DFT results

Calculations on Hg1 Pt2 Se3 (space group P3̄m1, No. 164) with r2SCAN yield a Drude plasma energy ħΩ_p of 1.76 eV, an rms band velocity at the Fermi level of 4.63 ×10⁵ m/s, a ρ_0λ product of 82.8 ×10⁻¹⁶ Ω m², a plasma frequency along the direction where it is lowest of 1.38 eV, a largest principal plasma frequency of 1.92 eV and a ρ × λ (best axis) of 71.5 ×10⁻¹⁶ Ω m².
Calculations on Sr2Al3 (space group Fdd2) with r2SCAN yield a Drude plasma energy ħΩ_p of 2.61 eV, an rms band velocity at the Fermi level of 3.25 ×10⁵ m/s, a ρ_0λ product of 26.7 ×10⁻¹⁶ Ω m², a plasma frequency along the direction where it is lowest of 1.93 eV, a largest principal plasma frequency of 3.54 eV and a ρ × λ (best axis) of 15.9 ×10⁻¹⁶ Ω m².
Calculations on Nb1 Ni8 Sc3 (space group R3m, No. 160) with r2SCAN yield a Drude plasma energy ħΩ_p of 2.28 eV, an rms band velocity at the Fermi level of 1.76 ×10⁵ m/s, a ρ_0λ product of 19.8 ×10⁻¹⁶ Ω m², a plasma frequency along the direction where it is lowest of 1.95 eV, a largest principal plasma frequency of 2.43 eV and a ρ × λ (best axis) of 17.8 ×10⁻¹⁶ Ω m².
With r2SCAN, we obtain for Y3NiGe3 (space group C2/m) a Drude plasma energy ħΩ_p of 2.34 eV, an rms band velocity at the Fermi level of 2.97 ×10⁵ m/s, a ρ_0λ product of 28.1 ×10⁻¹⁶ Ω m², a plasma frequency along the direction where it is lowest of 2.13 eV, a largest principal plasma frequency of 2.66 eV and a ρ × λ (best axis) of 21.9 ×10⁻¹⁶ Ω m².
Calculations on Hf3 Mg1 Ru2 (space group P4/mmm, No. 123) with r2SCAN yield a Drude plasma energy ħΩ_p of 2.46 eV, an rms band velocity at the Fermi level of 4.43 ×10⁵ m/s and a ρ_0λ product of 40.7 ×10⁻¹⁶ Ω m².
Calculations on Co1 In1 Zr3 (space group C2/m, No. 12) with r2SCAN yield a Drude plasma energy ħΩ_p of 2.13 eV, an rms band velocity at the Fermi level of 2.21 ×10⁵ m/s, a ρ_0λ product of 26.1 ×10⁻¹⁶ Ω m², a plasma frequency along the direction where it is lowest of 1.37 eV, a largest principal plasma frequency of 3.03 eV and a ρ × λ (best axis) of 13.9 ×10⁻¹⁶ Ω m².
With r2SCAN, we obtain for Ba2 Ge4 Ni1 Zn3 (space group P4̄m2, No. 115) a Drude plasma energy ħΩ_p of 4.15 eV, an rms band velocity at the Fermi level of 5.96 ×10⁵ m/s, a ρ_0λ product of 18.7 ×10⁻¹⁶ Ω m², a plasma frequency along the direction where it is lowest of 2.61 eV, a largest principal plasma frequency of 4.74 eV and a ρ × λ (best axis) of 14.5 ×10⁻¹⁶ Ω m².
Calculations on Ag1 Cu1 Mg4 Pd2 (space group R3̄m, No. 166) with r2SCAN yield a Drude plasma energy ħΩ_p of 7.96 eV, an rms band velocity at the Fermi level of 11.1 ×10⁵ m/s, a ρ_0λ product of 8.80 ×10⁻¹⁶ Ω m², a plasma frequency along the direction where it is lowest of 7.82 eV, a largest principal plasma frequency of 8.02 eV and a ρ × λ (best axis) of 8.67 ×10⁻¹⁶ Ω m².
Calculations on Cu4 Sc1 Y1 (space group F4̄3m, No. 216) with r2SCAN yield a Drude plasma energy ħΩ_p of 5.10 eV, an rms band velocity at the Fermi level of 4.38 ×10⁵ m/s and a ρ_0λ product of 8.58 ×10⁻¹⁶ Ω m².
With r2SCAN+rVV10, we obtain for Sb3 Tm5 (space group P6₃/mcm, No. 193) a Drude plasma energy ħΩ_p of 2.80 eV, an rms band velocity at the Fermi level of 3.36 ×10⁵ m/s, a ρ_0λ product of 23.4 ×10⁻¹⁶ Ω m², a plasma frequency along the direction where it is lowest of 2.32 eV, a largest principal plasma frequency of 3.56 eV and a ρ × λ (best axis) of 15.7 ×10⁻¹⁶ Ω m².
Calculations on Co1 Fe1 P1 (space group Pnma, No. 62) with r2SCAN yield a Drude plasma energy ħΩ_p of 2.27 eV, an rms band velocity at the Fermi level of 2.94 ×10⁵ m/s, a ρ_0λ product of 33.0 ×10⁻¹⁶ Ω m², a plasma frequency along the direction where it is lowest of 2.17 eV, a largest principal plasma frequency of 2.33 eV and a ρ × λ (best axis) of 25.1 ×10⁻¹⁶ Ω m².
Calculations on Be15 Cu2 Hf2 (space group R3̄m, No. 166) with r2SCAN yield a Drude plasma energy ħΩ_p of 4.49 eV, an rms band velocity at the Fermi level of 6.29 ×10⁵ m/s, a ρ_0λ product of 15.9 ×10⁻¹⁶ Ω m², a plasma frequency along the direction where it is lowest of 4.37 eV, a largest principal plasma frequency of 4.55 eV and a ρ × λ (best axis) of 15.5 ×10⁻¹⁶ Ω m².
With r2SCAN+rVV10, we obtain for In1 Sb2 Te1 (space group C2/m, No. 12) a Drude plasma energy ħΩ_p of 5.34 eV, an rms band velocity at the Fermi level of 9.54 ×10⁵ m/s, a ρ_0λ product of 18.4 ×10⁻¹⁶ Ω m², a plasma frequency along the direction where it is lowest of 3.74 eV, a largest principal plasma frequency of 7.43 eV and a ρ × λ (best axis) of 11.0 ×10⁻¹⁶ Ω m².
Calculations on Ca1 Mn1 N4 Ti2 (space group Cmcm, No. 63) with r2SCAN yield a Drude plasma energy ħΩ_p of 1.94 eV, an rms band velocity at the Fermi level of 2.08 ×10⁵ m/s, a ρ_0λ product of 29.8 ×10⁻¹⁶ Ω m², a plasma frequency along the direction where it is lowest of 1.22 eV, a largest principal plasma frequency of 2.83 eV and a ρ × λ (best axis) of 15.6 ×10⁻¹⁶ Ω m².
With r2SCAN, we obtain for Ge2 Pt5 (space group C2/c, No. 15) a Drude plasma energy ħΩ_p of 3.38 eV, an rms band velocity at the Fermi level of 4.23 ×10⁵ m/s, a ρ_0λ product of 19.6 ×10⁻¹⁶ Ω m², a plasma frequency along the direction where it is lowest of 3.09 eV, a largest principal plasma frequency of 3.79 eV and a ρ × λ (best axis) of 16.2 ×10⁻¹⁶ Ω m².
With r2SCAN, we obtain for Pt1 Rh9 W2 (space group P4/mmm, No. 123) a Drude plasma energy ħΩ_p of 5.14 eV, an rms band velocity at the Fermi level of 4.30 ×10⁵ m/s, a ρ_0λ product of 8.81 ×10⁻¹⁶ Ω m², a plasma frequency along the direction where it is lowest of 3.91 eV, a largest principal plasma frequency of 5.66 eV and a ρ × λ (best axis) of 7.38 ×10⁻¹⁶ Ω m².
Calculations on V2WCr6 (space group R-3) with r2SCAN yield a Drude plasma energy ħΩ_p of 3.78 eV, an rms band velocity at the Fermi level of 3.06 ×10⁵ m/s, a ρ_0λ product of 12.4 ×10⁻¹⁶ Ω m², a plasma frequency along the direction where it is lowest of 3.45 eV, a largest principal plasma frequency of 3.93 eV and a ρ × λ (best axis) of 11.7 ×10⁻¹⁶ Ω m².
With r2SCAN, we obtain for Pd1 Ti12 Zn3 (space group P4/mmm, No. 123) a Drude plasma energy ħΩ_p of 1.66 eV, an rms band velocity at the Fermi level of 1.43 ×10⁵ m/s, a ρ_0λ product of 28.7 ×10⁻¹⁶ Ω m², a plasma frequency along the direction where it is lowest of 1.35 eV, a largest principal plasma frequency of 1.80 eV and a ρ × λ (best axis) of 24.8 ×10⁻¹⁶ Ω m².
With r2SCAN+rVV10, we obtain for K2 S1 Te1 Tl1 (space group P2₁/m, No. 11) a Drude plasma energy ħΩ_p of 2.77 eV, an rms band velocity at the Fermi level of 9.08 ×10⁵ m/s, a ρ_0λ product of 58.1 ×10⁻¹⁶ Ω m², a plasma frequency along the direction where it is lowest of 0.12 eV, a largest principal plasma frequency of 4.80 eV and a ρ × λ (best axis) of 19.4 ×10⁻¹⁶ Ω m².
Calculations on MgHfRhIr (space group F-43m) with r2SCAN yield a Drude plasma energy ħΩ_p of 2.43 eV, an rms band velocity at the Fermi level of 5.23 ×10⁵ m/s and a ρ_0λ product of 47.2 ×10⁻¹⁶ Ω m².
With r2SCAN, we obtain for La2MgNi4Ge3 (space group P-4m2) a Drude plasma energy ħΩ_p of 3.64 eV, an rms band velocity at the Fermi level of 4.10 ×10⁵ m/s, a ρ_0λ product of 15.9 ×10⁻¹⁶ Ω m², a plasma frequency along the direction where it is lowest of 2.75 eV, a largest principal plasma frequency of 4.01 eV and a ρ × λ (best axis) of 13.1 ×10⁻¹⁶ Ω m².
With r2SCAN, we obtain for Ba1 Ca2 Mg2 Sn2 (space group R3̄m, No. 166) a Drude plasma energy ħΩ_p of 1.98 eV, an rms band velocity at the Fermi level of 4.95 ×10⁵ m/s, a ρ_0λ product of 64.5 ×10⁻¹⁶ Ω m², a plasma frequency along the direction where it is lowest of 1.65 eV, a largest principal plasma frequency of 2.13 eV and a ρ × λ (best axis) of 59.1 ×10⁻¹⁶ Ω m².
With r2SCAN, we obtain for Ir1 Nb2 Ni1 (space group P4/mmm, No. 123) a Drude plasma energy ħΩ_p of 6.51 eV, an rms band velocity at the Fermi level of 5.58 ×10⁵ m/s, a ρ_0λ product of 7.07 ×10⁻¹⁶ Ω m², a plasma frequency along the direction where it is lowest of 6.40 eV, a largest principal plasma frequency of 6.73 eV and a ρ × λ (best axis) of 7.01 ×10⁻¹⁶ Ω m².
With r2SCAN, we obtain for Ba6 Zn5 (space group Immm, No. 71) a Drude plasma energy ħΩ_p of 2.56 eV, an rms band velocity at the Fermi level of 3.31 ×10⁵ m/s, a ρ_0λ product of 26.9 ×10⁻¹⁶ Ω m², a plasma frequency along the direction where it is lowest of 2.30 eV, a largest principal plasma frequency of 2.87 eV and a ρ × λ (best axis) of 21.3 ×10⁻¹⁶ Ω m².